Calculated properties

Calculations on Pb3SnGe2Si2 in Fmm2, no. 42 with LDA yield a DOS within ~0.4 eV of E_F of 0.334 states/eV per atom and a Sn2GeSi–Pb2GeSi mixing energy (Pmm2 endmembers as reference) of 15.05 meV/atom.
With WC, we obtain for a Mg atom occupying a Li lattice site in LiInO in P4/mmm, no. 123 ((001) biaxial strain ε_∥ = -1.5% (ordered-cell indexing), 25% Mg) a DOS within ~0.4 eV of E_F of 0.147 states/eV per atom.
Calculations on a Cd atom occupying an In lattice site in In2Ag9Au in P4/mmm, no. 123 (on 1 of 4 sublattice sites) with AM05 (remark: doubtful) yield a DOS within ~0.4 eV of E_F of 0.269 states/eV per atom.
With optB88-vdW, we obtain for a neutral Sn-on-S antisite in shandite-type Ni3Sn2S2 in R-3m (28-atom cell) a DOS within ~0.4 eV of E_F of 0.531 states/eV per atom.
Calculations on a neutral vacancy on the In sublattice in FeMnIn2O6 in P-6m2, no. 187 (calculated in a cell of 30 atoms) with LDA yield a DOS within ~0.4 eV of E_F of 0.256 states/eV per atom, a spin polarization near the Fermi level of 21.22 %, a net magnetic moment of the simulation cell (spin only) of 21.97 Bohr magnetons and a max. atomic spin moment m_s of 3.556 Bohr magnetons.
With r2SCAN, we obtain for PtPdGe in P1, no. 1 a DOS within ~0.4 eV of E_F of 0.220 states/eV per atom.
Calculations on neutral interstitial In in SnIn3Au2 in R3m, no. 160 (calculated in a cell of 24 atoms) with PBEsol (remark: doubtful) yield a DOS within ~0.4 eV of E_F of 0.329 states/eV per atom.
Calculations on a neutral H interstitial defect in ordered WSe0.5Te1.5 in Pm, no. 6 (calculated in a cell of 24 atoms) with rev-vdW-DF2 yield a DOS within ~0.4 eV of E_F of 0.292 states/eV per atom.
With LAK, we obtain for Ta2HfC3 in Immm, no. 71 a DOS within ~0.4 eV of E_F of 0.253 states/eV per atom.
With PBE+D3, we obtain for a neutral vacancy on the Si sublattice in CdSiAs2 (cadmium silicon diarsenide) in R3m, no. 160 (calculated in a cell of 28 atoms) a DOS within ~0.4 eV of E_F of 0.272 states/eV per atom.
With r2SCAN, we obtain for a C atom occupying a N lattice site (next to 4 Nb and 2 Ta) in ordered Ta0.5Nb0.5N in Imm2, no. 44 (on 1 of 16 sublattice sites) (remark: doubtful) a DOS within ~0.4 eV of E_F of 0.149 states/eV per atom.
Calculations on GeSi2C2Sn in P3m1, no. 156 with LDA yield a DOS within ~0.4 eV of E_F of 0.132 states/eV per atom.
With optB88-vdW, we obtain for ordered Sn0.25Si0.25Ge0.5 in R3m, no. 160 a DOS within ~0.4 eV of E_F of 0.083 states/eV per atom.
Calculations on Sn2Ge2C in Cm, no. 8 with AM05 (remark: doubtful) yield a DOS within ~0.4 eV of E_F of 0.147 states/eV per atom.
Calculations on Rh2Ir in P-3m1, no. 164 (biaxial ε_∥ = -1.6% in (0001) ∥ {111}_cubic) with rSCAN yield a DOS within ~0.4 eV of E_F of 1.177 states/eV per atom.
Calculations on a P atom occupying a C lattice site (next to 3 Nb and 3 Ta) in NbTa2C3 in P-3m1, no. 164 (on 1 of 12 sublattice sites) with PBEsol yield a DOS within ~0.4 eV of E_F of 0.337 states/eV per atom.
With PBE+D3(BJ), we obtain for neutral interstitial S in HfSSe in P-6m2, no. 187 (calculated in a cell of 24 atoms) a DOS within ~0.4 eV of E_F of 0.158 states/eV per atom.
Calculations on A15 PtNb3 in Pm-3n, no. 223 with PBEsol (remark: doubtful) yield a DOS within ~0.4 eV of E_F of 1.041 states/eV per atom.
Calculations on Al substituting for Sb in Pt2Bi3Sb in R-3 (1 in 4) with r2SCAN yield a DOS within ~0.4 eV of E_F of 0.382 states/eV per atom.
With r2SCAN, we obtain for a neutral vacancy on the C sublattice in rock-salt hafnium(IV) carbide in Fm-3m, no. 225 (calculated in a cell of 32 atoms) a DOS within ~0.4 eV of E_F of 0.163 states/eV per atom.
Calculations on an In atom occupying a Sn lattice site (site 2 of 2) in Ge2Sn in P3m1, no. 156 (on 1 of 8 sublattice sites) with PBE yield a DOS within ~0.4 eV of E_F of 0.144 states/eV per atom.
With r2SCAN, we obtain for Hg3SI in Pm-3m, no. 221 (remark: doubtful) a DOS within ~0.4 eV of E_F of 0.306 states/eV per atom.
With AM05, we obtain for MoTiHf2Si8 in P2, no. 3 a DOS within ~0.4 eV of E_F of 0.310 states/eV per atom.
Calculations on P substituting for Te in SnSiTe in P4/nmm (1 in 8) with r2SCAN+rVV10 yield a DOS within ~0.4 eV of E_F of 0.375 states/eV per atom.